crystal	case	method	remark	transition-state destabilization relative to the clean surface, both energies referenced to the gas (positive = less stable) [eV]
reaction Rh(EtCp)* → Rh(cyclo[C(CHCH3)CHCHCHCH])* + H* on Rh(111) precovered with 4.0 N per nm²	1.01 nm² cell	optB88-vdW//rev-vdW-DF2	the same calculation in rev-vdW-DF2 missed its lab check on clean surfaces' barriers; it binds differently on the clean surface	-0.15